Formula; Symmetry; System; Theory; Remark; Result
α-quartz silica; -; As_Si defect; DD-RSH-CAM; this method missed its lab check; "most positive stable charge 1 e; lowest charge state that is stable -1 e"
a-HfO2-coated a-In2O3; -; "Hf atom (bonded to 7 O at 2.04 to 2.36 Å; 0.7 Å into the amorphous HfO2 from the interface) in a stack"; DFT-HSE06; one small model of the interface; ground-state intrinsic atomic orbital (IAO) charge on the hafnium atom 1.60 e
amorphous TiO2 with 4.1 OH per 100 Å² of surface; -; "reaction AcOH → OAc* + H* (by O-H scission; AcOH = acetic acid), 1.46 nm² surface unit cell"; r2SCAN+rVV10; one patch of a glass that a learned potential made; "H–O separation at the saddle point for the bond that forms 1.10 Å; O–Ti separation at the saddle point for the bond that forms 3.09 Å; O–H separation at the saddle point for the bond that breaks 1.35 Å; minimum possible magnitude of the transition state's imaginary frequency 96 cm⁻¹"
Cu2O(100) surface bearing 5.6 bridging OH groups per nm², representing the native oxide of copper; -; "reaction C4H9S* + H2O → BuSH + OH* at a full inhibitor layer of butanethiol (bound by BuSH + OH* → C4H9S* + H2O; 5.6 per nm²), 1.43 nm² surface unit cell, gas-phase pressure of 10 Pa"; transition-state theory on r2SCAN+rVV10; this method missed its lab check on layers' densities and losses; "Arrhenius activation energy referenced to the adsorbed state at 250 °C 1.75 eV; log10 of the prefactor of the reaction from the adsorbed state in s⁻¹ at 250 °C 9.7; decadic logarithm of the rate coefficient in s⁻¹ for reaction out of the adsorbed state at 250 °C -7.2; lg of the reactive collision probability at the surface at 250 °C -19.9"
bare W(110); -; ordered monolayer of the thiol C12H26S (R-SH → RS* + ½ H2, R = dodecyl), 3.54 molecules per nm², 1 per cell; optB88-vdW on rev-vdW-DF2 geometries; not checked against measurements; energy of reaction per attached molecule starting from the unfunctionalised substrate and the gas (negative if downhill) -3.65 eV
(2×2)-O/Ru(0001) (0.25 ML, hcp hollow); -; "surface Ru atom (bonded to H and 9 Ru; 1.2 Å below the adsorbate-free surface's top heavy atom) beside intact adsorbed SiMe3(NMe2), 0.99 nm⁻² coverage"; r2SCAN on r2SCAN+rVV10 geometries; -; "ground-state Bader charge of Ru 0.03 e; Q_Bader of Ru (final state, incl. core-hole charge) -0.25 e"
amorphous In-Ga-Zn oxide (In:Ga:Zn = 1:1:4); -; "O atom (bonded to 4 Zn; 3.12 Å from the defect) at interstitial H (charge -1; as H on metal; nearest metals Zn at 1.7 Å, Zn at 1.8 Å, Zn at 2.4 Å, Zn at 2.6 Å and Zn at 2.6 Å)"; HSE06 on r2SCAN geometries; "such values missed their lab check; a learned potential made the glass; usually not the lowest form at this charge"; ¹⁷O C_Q -1.99 MHz
amorphous InGaZnO4 quenched at 3 K/ps; -; random atom, no defects introduced; LAK ΔSCF on r2SCAN geometries; "not checked against measurements; a learned potential made the glass"; "O 1s ⟨ΔE_b⟩ over 56 sites (zero at the mean O binding energy of the film without defects) 0.04 eV; O 1s chemical shift with respect to the average O 1s binding energy in the defect-free film, lowest of 56 sites -0.85 eV; XPS binding-energy shift of O 1s from the oxygen average in the defect-free film (highest value among 56 sites) 0.99 eV; 1-sigma scatter of the oxygen 1s core-electron binding energy shift (ΔCEBE) across 56 sites 0.43 eV; ΔBE(O 1s) vs. the defect-free film's O mean, avg. of the 7 sites bonded to 2 Ga + 1 Zn 0.29 eV; ΔBE(O 1s) vs. the defect-free film's O mean, avg. of the 3 sites bonded to 1 Ga + 2 Zn -0.33 eV"
reaction C2F5(g) + e⁻ → C2F4⁺(g) + F(g) + 2e⁻; -; parent molecule: pentafluoroethyl radical; ωB97M-V//ωB97X-D3(BJ); not checked against measurements; thermochemical reaction threshold ΔE(0 K) 12.88 eV
cubic copper; Fm-3m; substitutional-interstitial Rh-O pair (Rh on the Cu site), supercell of 108 sites, pair distance 3.06 Å, 3 shared host neighbours, O with 6 neighbouring Cu; DFT-r2SCAN; not checked against measurements; E_bind (> 0 attractive, < 0 repulsive) -0.054 eV
isolated Cl⁰–Co⁰ atom pair; -; lowest potential curve found, separated-atom asymptote set to zero; scalar-relativistic PBE0; not checked against measurements; V(r = 1.8 Å) -2.727 eV
TaHI4(ads) on Al3Ta(110) with Al termination; -; -; RPBE//rev-vdW-DF2; the same calculation in rev-vdW-DF2 missed its lab check; E_form (ref. Ta(s), HI(g), H2(g)) -4.12 eV